AsNbP (#129), lattice fixed to that of HfAsP; OFR2; density of states within about 0.2 eV of the Fermi level: 0.421 states/eV per atom
V3N (P6322), on the lattice of Co3N; HSE06; density of states within about 0.2 eV of the Fermi level: 0.631 states/eV per atom
Al3CoNi2Zr3 (#189); PBEsol; density of states within about 0.2 eV of the Fermi level: 0.710 states/eV per atom
Ge4Pb (#160); AM05; density of states within about 0.2 eV of the Fermi level: 0.103 states/eV per atom
Hf3ZrCN3 (Pm-3m); r²SCAN; density of states within about 0.2 eV of the Fermi level: 0.265 states/eV per atom; shear modulus (Hill average): 186.1 GPa; Young's modulus (Hill average): 455.9 GPa; elastic constant C11: 579.3 GPa; elastic constant C12: 124.8 GPa; elastic constant C44: 162.8 GPa
C49 hafnium disilicide (#63); r²SCAN+SOC; density of states within about 0.2 eV of the Fermi level: 0.236 states/eV per atom
Y2ScRh3 (P4/mmm); r²SCAN+SOC; density of states within about 0.2 eV of the Fermi level: 0.419 states/eV per atom
MoNb2Ru (#12); LDA (VWN); density of states within about 0.2 eV of the Fermi level: 0.750 states/eV per atom; mean Fermi velocity: 5.234 10⁵ m/s
trigonal barium disilicide (#164), -1.5% isotropic strain within the (11-20) plane; PBEsol+SOC; density of states within about 0.2 eV of the Fermi level: 0.350 states/eV per atom
CaCuP2Pd (#119); LDA; density of states within about 0.2 eV of the Fermi level: 0.209 states/eV per atom
CuInMgPt (#216); optPBE-vdW; density of states within about 0.2 eV of the Fermi level: 0.302 states/eV per atom; mean Fermi velocity: 11.13 10⁵ m/s; shear modulus (Hill average): 24.56 GPa; Young's modulus (Hill average): 68.36 GPa; elastic constant C11: 112.5 GPa; elastic constant C12: 101.2 GPa
InSTi2 (#160); BLYP; density of states within about 0.2 eV of the Fermi level: 0.940 states/eV per atom; mean Fermi velocity: 2.179 10⁵ m/s
Mg2NiPd (Fm-3m), on the lattice of Mg2NiCu; optPBE-vdW; density of states within about 0.2 eV of the Fermi level: 0.516 states/eV per atom; mean Fermi velocity: 5.863 10⁵ m/s; largest spin moment on one atom: 0.000 μB
MoSi6TiW (#42); PBEsol; density of states within about 0.2 eV of the Fermi level: 0.324 states/eV per atom; shear modulus (Hill average): 162.2 GPa; Young's modulus (Hill average): 382.8 GPa; Poisson's ratio (Hill average): 0.180; longitudinal speed of sound in a polycrystal: 7.821 km/s; transverse speed of sound in a polycrystal: 4.888 km/s
Ag3Sb (#59); PBEsol+D3(BJ); density of states within about 0.2 eV of the Fermi level: 0.235 states/eV per atom
CaCuGe (P-6m2), on the lattice of SrCuGe; LDA; density of states within about 0.2 eV of the Fermi level: 0.522 states/eV per atom; mean Fermi velocity: 5.689 10⁵ m/s
AlNb6V (#65); LDA (VWN); density of states within about 0.2 eV of the Fermi level: 1.153 states/eV per atom
HfNi5 (#65); r²SCAN; density of states within about 0.2 eV of the Fermi level: 1.002 states/eV per atom
MoNbS3Se (#156), under uniaxial strain of -1.5% in the [11-20] direction; rVV10; density of states within about 0.2 eV of the Fermi level: 0.517 states/eV per atom; energy relative to the unstrained cell: 2.189 meV/atom; uniaxial stress, positive in tension: -2.443 GPa
CuHfZr4 (#123); v2-sregTM; density of states within about 0.2 eV of the Fermi level: 1.199 states/eV per atom
B3CMo6 (#38), under biaxial strain of -1.5% in the (001) plane, other dimensions fixed; r²SCAN; density of states within about 0.2 eV of the Fermi level: 0.457 states/eV per atom
Au3Co (#123); r²SCAN (remark: not the ground state); density of states within about 0.2 eV of the Fermi level: 0.340 states/eV per atom; spin polarisation near the Fermi level: -18.72 %; largest spin moment on one atom: 2.175 μB
Cu2Ga3La (#191); optB86b-vdW; density of states within about 0.2 eV of the Fermi level: 0.316 states/eV per atom
C2TaV (#166); r²SCAN; density of states within about 0.2 eV of the Fermi level: 0.397 states/eV per atom; mean Fermi velocity: 5.001 10⁵ m/s; Drude plasma energy (mean over directions): 5.399 eV; Drude plasma energy (in the basal plane): 5.650 eV; Drude plasma energy (along c): 4.858 eV; resistivity times mean free path, ρλ (mean over directions): 9.464 10⁻¹⁶ Ω m²